Calculated properties

Crystal  Case  Functional  Remark  Result
a-InZnO (In:Zn = 1:2)  Zn atom (bonded to 4 O at 1.90 to 2.15 Å), no defects, quench #5  r²SCAN with semicore states  such values missed their lab check; a learned potential made the glass  ⁶⁷Zn quadrupole coupling C_Q (eQV_zz/h) 31.0 MHz
amorphous In-Zn oxide (In:Zn = 1:5)  Zn atom (bonded to 5 O; 2.81 Å from the defect) at interstitial H (charge +1; as a hydroxyl; nearest metals Zn at 2.3 Å, Zn at 2.4 Å, Zn at 2.5 Å, Zn at 2.5 Å and Zn at 2.8 Å)  LAK on r²SCAN geometries  such values missed their lab check; a learned potential made the glass  ⁶⁷Zn quadrupole coupling C_Q (eQV_zz/h) 17.0 MHz
a-GaZnO (Ga:Zn = 1:2)  Zn atom (bonded to 4 O; to 5 O without the defect; 3.68 Å from the defect) at interstitial H (charge +1; as a hydroxyl; nearest metals Zn at 2.3 Å, Zn at 2.5 Å, Ga at 2.6 Å, Zn at 2.8 Å and Zn at 2.9 Å)  LAK on r²SCAN geometries  such values missed their lab check; a learned potential made the glass  ⁶⁷Zn quadrupole coupling C_Q (eQV_zz/h) 15.8 MHz
a-InZnO (In:Zn = 2:1)  Zn atom (bonded to 4 O; 2.50 Å from the defect) at interstitial H (charge +1; as a hydroxyl; nearest metals Zn at 2.5 Å, In at 2.6 Å, In at 2.7 Å, In at 3.1 Å and Zn at 3.1 Å)  r2SCAN  such values missed their lab check; a learned potential made the glass; includes a lasting rearrangement of the glass  ⁶⁷Zn quadrupole coupling C_Q (eQV_zz/h) 23.0 MHz; asymmetry parameter η of the electric field gradient tensor 0.27
a-GaZnO (Ga:Zn = 5:1)  Zn atom (bonded to 4 O; to 5 O without the defect; 3.86 Å from the defect) at an O vacancy holding one H (charge +1; as H on metal; the missing O was bonded to 3 Ga; nearest metals Ga at 1.7 Å, Ga at 2.7 Å, Ga at 2.8 Å, Ga at 3.1 Å and Ga at 3.4 Å)  LAK on r²SCAN geometries  such values missed their lab check; a learned potential made the glass  ⁶⁷Zn quadrupole coupling C_Q (eQV_zz/h) 39.2 MHz
a-InGaZnO (In:Ga:Zn = 1:4:1)  Zn atom (bonded to 4 O at 1.97 to 2.04 Å), no defects, quench #6  LAK on r²SCAN geometries  such values missed their lab check; a learned potential made the glass  ⁶⁷Zn quadrupole coupling C_Q (eQV_zz/h) 31.1 MHz
a-GaZnO (Ga:Zn = 1:5)  Zn atom (bonded to 4 O at 1.94 to 2.13 Å) (the higher in coupling of 2 such), no defects, quench #3  LAK on r²SCAN geometries  such values missed their lab check; a learned potential made the glass  ⁶⁷Zn quadrupole coupling C_Q (eQV_zz/h) 39.9 MHz
a-InGaZnO (In:Ga:Zn = 5:1:6)  Zn atom (bonded to 5 O; 3.78 Å from the defect) at an O vacancy (charge 0; the missing O was bonded to 3 In; nearest metals In at 1.5 Å, In at 2.2 Å, In at 2.6 Å, In at 3.5 Å and Zn at 3.5 Å)  r2SCAN  such values missed their lab check; a learned potential made the glass; includes a lasting rearrangement of the glass  ⁶⁷Zn quadrupole coupling C_Q (eQV_zz/h) -24.0 MHz; asymmetry parameter η of the electric field gradient tensor 0.86
amorphous In-Zn oxide (In:Zn = 1:3)  Zn atom (bonded to 4 O at 1.94 to 2.05 Å) (the lower in coupling of 2 such), defect-free, quenched sample 5  LAK on r²SCAN geometries  such values missed their lab check; a learned potential made the glass  ⁶⁷Zn quadrupole coupling C_Q (eQV_zz/h) 14.2 MHz
a-InGaZnO (In:Ga:Zn = 1:3:6)  Zn atom (bonded to 4 O and 1 H; to 4 O without the defect; 2.22 Å from the defect) at an O vacancy with one H 4.0 Å away (charge -1; as H on metal; the missing O was bonded to 2 Ga and 2 Zn; the metals nearest to the vacant site are Ga at 1.3 Å, Zn at 1.8 Å, Zn at 2.0 Å, Zn at 3.1 Å and Ga at 3.6 Å)  HSE06 on r²SCAN geometries  such values missed their lab check; a learned potential made the glass; metals trap two of the electrons, and in HSE06 such forms are almost never as stable as charge +1; includes a lasting rearrangement of the glass  ⁶⁷Zn quadrupole coupling C_Q (eQV_zz/h) 22.1 MHz
a-GaZnO (Ga:Zn = 1:1)  Zn atom (bonded to 4 O; 2.92 Å from the defect) at interstitial H (charge -1; as H on metal; nearest metals Ga at 1.5 Å, Zn at 2.8 Å, Zn at 2.9 Å, Ga at 3.1 Å and Ga at 3.2 Å)  r2SCAN  such values missed their lab check; a learned potential made the glass; usually not the lowest form at this charge  ⁶⁷Zn quadrupole coupling C_Q (eQV_zz/h) -21.1 MHz; asymmetry parameter η of the electric field gradient tensor 0.56
amorphous In-Zn oxide (In:Zn = 1:1)  Zn atom (neighbours O at 1.92, 1.96 and 1.97 Å; H at 1.73 Å; nearest metal Zn at 2.86 Å; 1.73 Å from the defect) at interstitial H (charge -1; as H on metal; nearest metals Zn at 1.7 Å, In at 1.9 Å, Zn at 2.9 Å, Zn at 3.3 Å and Zn at 3.4 Å)  HSE06 on r²SCAN geometries  such values missed their lab check; a learned potential made the glass; usually not the lowest form at this charge; includes a lasting rearrangement of the glass  ⁶⁷Zn quadrupole coupling C_Q (eQV_zz/h) 14.1 MHz; asymmetry parameter η of the electric field gradient tensor 0.86
amorphous In-Ga-Zn oxide (In:Ga:Zn = 2:1:3)  Zn atom (bonded to 4 O; 2.99 Å from the defect) at an O vacancy holding one H (charge -1; as H on metal; the missing O was bonded to 2 In, 1 Ga and 1 Zn; nearest metals In at 1.8 Å, In at 2.2 Å, Ga at 2.4 Å, Zn at 2.8 Å and Zn at 3.4 Å)  r2SCAN  such values missed their lab check; a learned potential made the glass; it may ionize in a larger cell; metals trap two of the electrons, and in HSE06 such forms are almost never as stable as charge +1; includes a lasting rearrangement of the glass  ⁶⁷Zn quadrupole coupling C_Q (eQV_zz/h) 23.9 MHz; asymmetry parameter η of the electric field gradient tensor 0.63
a-InGaZnO (In:Ga:Zn = 2:3:1)  Zn atom (bonded to 5 O at 2.03 to 2.14 Å), no defects, quench #7  LAK on r²SCAN geometries  such values missed their lab check; a learned potential made the glass  ⁶⁷Zn quadrupole coupling C_Q (eQV_zz/h) 9.7 MHz
a-GaZnO (Ga:Zn = 2:1)  Zn atom (bonded to 4 O; to 3 O without the defect; 2.30 Å from the defect) at interstitial H (charge -1; as a hydroxyl; nearest metals Zn at 2.3 Å, Ga at 2.5 Å, Ga at 3.1 Å, Zn at 3.4 Å and Ga at 3.4 Å)  HSE06 on r²SCAN geometries  such values missed their lab check; a learned potential made the glass; metals trap two of the electrons  ⁶⁷Zn quadrupole coupling C_Q (eQV_zz/h) 14.1 MHz
amorphous In-Ga-Zn oxide (In:Ga:Zn = 1:1:2)  Zn atom (bonded to 4 O; to 5 O without the defect; 2.18 Å from the defect) at an O vacancy with one H 3.1 Å away (charge -1; as H on metal; the missing O was bonded to 1 In, 1 Ga and 2 Zn; the metals nearest to the vacant site are In at 1.7 Å, In at 2.1 Å, Zn at 2.2 Å, Ga at 2.7 Å and Zn at 3.2 Å)  LAK on r²SCAN geometries  such values missed their lab check; a learned potential made the glass; metals trap two of the electrons, and in HSE06 such forms are almost never as stable as charge +1; includes a lasting rearrangement of the glass  ⁶⁷Zn quadrupole coupling C_Q (eQV_zz/h) 43.6 MHz